DFT results

formula & system & method & remark & segregation energy from a substitutional site in bulk Mo (negative if bound) (most stable site) [eV] \\
\hline
Ru at the Σ9 (114)[1-10] symmetric tilt grain boundary in bcc Mo & one solute atom per 0.84 nm² & r²SCAN & this method missed its lab check & -1.17 \\